| Compound | Symmetry | Functional | Y 4d electron count per atom (filled states) | Band center ε_4d − E_F of occupied Y states [eV] | Pt 5d electron count per atom (filled states) | Band center ε_5d − E_F of occupied Pt states [eV] | Zn 3d electron count per atom (filled states) | Band center ε_3d − E_F of occupied Zn states [eV] |
|---|---|---|---|---|---|---|---|---|
| Y2Pt3ZnGe4 | No. 115 | r2SCAN meta-GGA | 2.1 | -2.72 | 9.0 | -4.06 | 9.9 | -7.77 |